Computed values

1. Ru$_5$Ir$_4$ in I4/mmm: DFT (PBEsol) formation energy 0.0 eV per atom
2. AgZnCu$_7$Ca$_3$ in R$\bar{3}$m: r²SCAN+rVV10 (remark: doubtful: it includes the strain energy of another functional's geometry) formation energy -0.1 eV per atom
3. Al$_4$Co$_3$Pt in Im$\bar{3}$m: DFT (PBEsol) formation energy -0.7 eV per atom
4. ordered Hg$_{0.5}$Zn$_{0.5}$S in Pna2$_1$: r²SCAN+SOC (remark: doubtful: it includes the strain energy of another functional's geometry) formation energy -0.6 eV per atom
5. Hf3PtS4Te4 in P2/m: PET-OMAD-S (machine-learned potential) (remark: doubtful: it includes the strain energy of another functional's geometry) formation energy -0.9 eV per atom
6. Ti$_3$HfN in Amm2: optB86b-vdW (remark: doubtful: it includes the strain energy of another functional's geometry) formation energy -0.8 eV per atom
7. CuCo$_2$Ti$_3$ in P4/mmm: DFT (r2SCAN) (remark: doubtful: it includes the strain energy of another functional's geometry) formation energy -0.3 eV per atom
8. GaAu$_2$Mn in Fm$\bar{3}$m: DFT (PBEsol) formation energy -0.1 eV per atom
9. Nb$_3$Sc$_6$LiNa$_2$N$_{12}$ in Fmm2: DFT (r2SCAN) formation energy -1.6 eV per atom
10. IrRuS$_4$ in P2$_1$/c: revTPSS (remark: doubtful: it includes the strain energy of another functional's geometry) formation energy -0.4 eV per atom
11. HfSc$_5$N$_4$ in C2/m: DFT (r2SCAN) formation energy -1.8 eV per atom
12. ZnCo$_3$ in P$\bar{6}$m2: DFT (r2SCAN) formation energy 0.0 eV per atom
13. Ga$_3$PdAgRhY$_3$ in P$\bar{6}$: rVV10 (remark: doubtful: it includes the strain energy of another functional's geometry) formation energy -0.7 eV per atom
14. AgLaSeTe in P2$_1$/c: PET-OMat-S (machine-learned potential) formation energy -1.2 eV per atom
15. InNiPdMg in F$\bar{4}$3m: DFT (PBEsol) formation energy -0.4 eV per atom
16. Sb$_2$SeTe$_2$ in P2$_1$/m, atomically thin sheet, layer number N = 1: r²SCAN+D3(BJ) formation energy -0.1 eV per atom